Simulation summary

| compound | case | functional | remark | deformation energy of the surface [eV] | deformation energy of the adsorbate [eV] | interaction energy of the deformed adsorbate and surface [eV] | nonlocal dispersion term of the adsorption energy [eV] | zero-point energy change on adsorption [eV] | highest harmonic wavenumber of the adsorbate [cm-1] |
|---|---|---|---|---|---|---|---|---|---|
| H2 on an a-SiO2 surface with an OH density of 4.1 nm⁻² | undissociated, 0.69 molecules/nm² | r2SCAN+rVV10 | one small patch, and a learned potential made the glass; the surface is metastable, as it has a lower form | 0.00 | 0.00 | -0.11 | -0.04 | 0.07 | 4345 |